crystal & space group & case & theory & remark & highest-frequency Γ mode without LO–TO splitting [1/cm] \\
\hline
ScMnNi4 & F-43m & - & DFT-PBEsol & without LO-TO splitting & 387 \\
ordered Cd0.2Zn0.8Se & R3m & - & DFT-r2SCAN & without LO-TO splitting & 240 \\
CdSiN2 & I-42d & at 5 GPa & DFT-r2SCAN & without LO-TO splitting & 946 \\
Ba4Nb2O9 & P6_3/m & - & DFT-PBEsol & without LO-TO splitting & 779 \\
Ta6NiPt3 & Amm2 & - & DFT-PBEsol & without LO-TO splitting & 184 \\
SrCu2SiS3Se & P1 & - & DFT-r2SCAN & without LO-TO splitting & 511 \\
Ga3AlNAs3 & Pm & (001)-plane biaxial strain: +1% & GFN1-xTB (tight binding) & without LO-TO splitting & 365 \\
TiP2O6F2 & P-3m1 & (0001)-plane biaxial strain: +1.5% & rVV10 & without LO-TO splitting & 1082 \\
Li2ZnF4 & I4/mmm & - & PET-MAD-S 1.6 (machine-learned potential) & without LO-TO splitting & 611 \\
Zr3S4Se2 & P3m1 & - & rVV10 & without LO-TO splitting & 321 \\
La4Sc2O9 & P-3m1 & - & DFT-PBEsol & without LO-TO splitting & 663 \\
MoNiAl2 & P4/mmm & - & SevenNet-l3i5 (machine-learned potential) & doubtful: it relaxed to a cell whose proportions differ from the given one's by over 8%; without LO-TO splitting & 360 \\